Task: estimate the r2SCAN+U result for YMn3(BO3)4 (space group R3).
Answer: field gradient Vzz (Y) -4.45 ×10²¹ V/m², field gradient's asymmetry (Y) 0.00, field gradient Vzz (Mn) -4.90 ×10²¹ V/m², field gradient's asymmetry (Mn) 0.70, quadrupole coupling size (Mn) 39.1 MHz and highest NQR line (Mn) 10.9 MHz

Q: What does r²SCAN give for trigonal V8Al4CN3 (space group P-3m1)?
A: The field gradient Vzz (C) is 0.18 ×10²¹ V/m² and the field gradient's asymmetry (C) is 0.17.

Task: estimate the r²SCAN result for tetragonal Ca2Pt4GeAs3 (space group P-4m2).
Answer: field gradient Vzz (Ca) -0.42 ×10²¹ V/m², field gradient's asymmetry (Ca) 0.36, quadrupole coupling size (Ca) 0.413 MHz, highest NQR line (Ca) 0.087 MHz, field gradient Vzz (Ge) -7.69 ×10²¹ V/m² and field gradient's asymmetry (Ge) 0.00

Q: What does r²SCAN give for CaAgSn2 (space group P4/mmm)?
A: The field gradient Vzz (Sn) is 15.1 ×10²¹ V/m² and the field gradient's asymmetry (Sn) is 0.47.

Task: estimate the r²SCAN result for FrRhF4 (space group C2/c).
Answer: field gradient Vzz (Fr) -1.84 ×10²¹ V/m², field gradient's asymmetry (Fr) 0.87, field gradient Vzz (Rh) -13.0 ×10²¹ V/m² and field gradient's asymmetry (Rh) 0.01

Task: estimate the r2SCAN+rVV10 result for rhombohedral La8As3PS4 (space group R-3m).
Answer: field gradient Vzz (As) 1.21 ×10²¹ V/m², field gradient's asymmetry (As) 0.03, quadrupole coupling size (As) 9.13 MHz, highest NQR line (As) 4.57 MHz, field gradient Vzz (P) 0.50 ×10²¹ V/m² and field gradient's asymmetry (P) 0.00

Task: estimate the r²SCAN result for cubic CrFe12Ge3 (space group Pm-3m).
Answer: field gradient Vzz (Cr) 0.00 ×10²¹ V/m², field gradient Vzz (Ge) -0.43 ×10²¹ V/m², field gradient's asymmetry (Ge) 0.00, quadrupole coupling size (Ge) 2.04 MHz and highest NQR line (Ge) 0.340 MHz

Q: What does r²SCAN give for InGa14Al (space group Amm2)?
A: The field gradient Vzz (In) is 4.88 ×10²¹ V/m², the field gradient's asymmetry (In) is 0.28, the quadrupole coupling size (In) is 91.1 MHz, the highest NQR line (In) is 15.1 MHz, the field gradient Vzz (Al) is 0.55 ×10²¹ V/m² and the field gradient's asymmetry (Al) is 0.27.

Q: What does r²SCAN give for monoclinic SrTiOsO6 (space group C2)?
A: The field gradient Vzz (Ti) is -2.62 ×10²¹ V/m², the field gradient's asymmetry (Ti) is 0.97, the quadrupole coupling size (Ti) is 15.7 MHz and the highest NQR line (Ti) is 3.01 MHz.

Q: What does r²SCAN give for tetragonal V4Fe5Al (space group P4/mmm)?
A: The field gradient Vzz (Al) is -0.95 ×10²¹ V/m², the field gradient's asymmetry (Al) is 0.00, the quadrupole coupling size (Al) is 3.38 MHz and the highest NQR line (Al) is 1.01 MHz.

Task: estimate the r²SCAN result for orthorhombic AgSCN.
Answer: field gradient Vzz (Ag) -8.55 ×10²¹ V/m², field gradient's asymmetry (Ag) 0.70, field gradient Vzz (C) -2.87 ×10²¹ V/m², field gradient's asymmetry (C) 0.03, field gradient Vzz (N) -3.96 ×10²¹ V/m² and field gradient's asymmetry (N) 0.07

Q: What does r²SCAN give for monoclinic La2Co2Ge2C (space group C2/m)?
A: The field gradient Vzz (C) is -2.85 ×10²¹ V/m² and the field gradient's asymmetry (C) is 0.12.

Q: What does r2SCAN+rVV10 give for HfNbS4 (space group C2/m)?
A: The field gradient Vzz (Hf) is -8.91 ×10²¹ V/m², the field gradient's asymmetry (Hf) is 0.43, the quadrupole coupling size (Hf) is 726 MHz, the highest NQR line (Hf) is 153 MHz, the field gradient Vzz (Nb) is -5.16 ×10²¹ V/m² and the field gradient's asymmetry (Nb) is 0.46.

Task: estimate the r2SCAN+rVV10 result for Ba3AlP3 (space group Pnma).
Answer: field gradient Vzz (Al) -1.79 ×10²¹ V/m², field gradient's asymmetry (Al) 0.26, quadrupole coupling size (Al) 6.34 MHz and highest NQR line (Al) 1.88 MHz

Task: estimate the r2SCAN+rVV10 result for monoclinic BaPb2GeCl8 (space group P2/m).
Answer: field gradient Vzz (Ba) 2.19 ×10²¹ V/m², field gradient's asymmetry (Ba) 0.86, quadrupole coupling size (Ba) 12.5 MHz, highest NQR line (Ba) 6.99 MHz, field gradient Vzz (Pb) 7.35 ×10²¹ V/m² and field gradient's asymmetry (Pb) 0.76

Q: What does r²SCAN give for tetragonal HfNiRu2B (space group P4/mmm)?
A: The field gradient Vzz (B) is 0.17 ×10²¹ V/m², the field gradient's asymmetry (B) is 0.00, the quadrupole coupling size (B) is 0.167 MHz and the highest NQR line (B) is 0.083 MHz.